- interstitial Rh atom in a-SiOₓ (x = 1.75), mean of per-cell minimum-energy sites: DFT-r2SCAN (remark: not checked against measurements; the glass is a bond-switching model; inside a band) transition level ε(+2/+1) measured from the VBM -0.79 eV
- substitutional F at the O site in amorphous InGaZnO₄, host O site (original neighbors: Ga 1.82 Å, Zn 2.01 Å, In 2.11 Å), Fermi level: CBM, references: 1/2 F₂, 1/2 O₂: HSE06 (relaxed in HSE06) (remark: a learned potential made the glass; not checked against measurements; one site in one model; includes a lasting rearrangement of the glass) formation energy in charge state +1 -0.66 eV
- hafnium-doped 2H-WSe₂ (P63/mmc) at a doping level of 6.7×10²⁰ atoms/cm³ (4.17% W-site substitution), layered bulk, neutral dopants in a periodic supercell, undoped r2SCAN+rVV10 lattice parameters, without SOC: r²SCAN on r²SCAN+rVV10 geometries (remark: the same calculation in HSE06 missed its lab check) computed doped-minus-undoped band gap difference using the host-like band edges -0.079 eV
- diffusion of nitrogen along the Σ3 (111)[11̄0] symmetrical tilt grain boundary in body-centered cubic tungsten: DFT-r2SCAN (remark: this method missed its lab check) relative stability of substitutional N (energy above the lowest-energy N state there) 1.89 eV, excess energy of N on an interstitial site over the most favorable N configuration there 0.00 eV